antifluorite K2O; PBE+D3; lattice constant a 6.363 Å [experiment: a = 6.44 Å (fluorite, X-ray diffraction)]